DFT results

HSE predicts that a near-interface Si dangling bond (three Si–C back bonds) in polar-face 4H-SiC/SiO2 after H addition (0.8 Å into the 4H-SiC from interface 1, the Si face, (0001), of 4H-SiC against SiO2) (remark: one site in one model; shallow levels aren't counted; a lower structure may be missing) has a charge state stable throughout the bandgap of 4H-SiC of 0.00 e.